DFT results

Q: What does GGA-PBEsol give for neutral Ni_i in As4Ca2CoNi3 (P-4m2) (30-atom cell, from the pure elements)?
A: The defect formation energy is 1.44 eV.

Q: What does MACE-MPA-0 (machine-learned potential) give for a neutral O vacancy (next to 1 Hf, 1 Nb and 1 Ti) in HfNbTi2O8 (C222) (36-atom cell, from the pure elements)?
A: The defect formation energy is 5.93 eV.

Q: What does LDA give for neutral V_Sb (site 6 of 6) in Al2AsGa2Sb3 (Pm) (32-atom cell, from the pure elements) (remark: doubtful: it includes the strain energy of another functional's geometry)?
A: The defect formation energy is 3.00 eV.

Q: What does r²SCAN+D3(BJ) give for neutral V_In (site 3 of 3) in AsGa4In3P6 (Cm) (28-atom cell, from the pure elements) (remark: doubtful: it includes the strain energy of another functional's geometry)?
A: The defect formation energy is 4.59 eV.

Task: estimate the HSE result for neutral Ti_Ga in GaRu3Ti2 (P-3m1) (36-atom cell, from the pure elements) (remark: doubtful: it includes the strain energy of another functional's geometry).
Answer: defect formation energy -0.78 eV

Task: estimate the GGA-PBEsol result for neutral V_Si (site 2 of 5) in GeSi7Ti6Zr2 (Cm) (32-atom cell, from the pure elements).
Answer: defect formation energy 2.87 eV

Q: What does r²SCAN give for neutral Sn_i in GeLi2S4Sn (Cm) (32-atom cell, from the pure elements)?
A: The defect formation energy is 2.46 eV.

Task: estimate the PET-MAD-S 1.6 (machine-learned potential) result for neutral V_Te (site 2 of 3) in Cd3MgSeTe3 (R3m) (32-atom cell, from the pure elements).
Answer: defect formation energy 2.82 eV

Q: What does GGA-PBEsol give for neutral V_Br (site 2 of 3) in BiBr5Sr4 (C2/m) (30-atom cell, from the pure elements)?
A: The defect formation energy is 4.18 eV.

Q: What does PET-OMat-S (machine-learned potential) give for neutral V_Te in SiSnTe2Zr2 (P-4m2) (24-atom cell, from the pure elements)?
A: The defect formation energy is 2.76 eV.

Q: What does HSE give for neutral V_C in C2Sc3 (P-3m1) (35-atom cell, C-rich) (remark: doubtful: it includes the strain energy of another functional's geometry)?
A: The defect formation energy is 0.61 eV.

Task: estimate the HSE result for neutral V_O in O3SnZr (R-3) (40-atom cell, from the pure elements) (remark: doubtful: it includes the strain energy of another functional's geometry).
Answer: defect formation energy 5.57 eV